First-principles data

LaAl3C3 (P63mc)
functional: r²SCAN
atomic volume: 13.5 Å³ per atom

Tc4NbGe2 (P42/mnm, no. 136)
functional: r²SCAN
formation energy: -0.12 eV atom⁻¹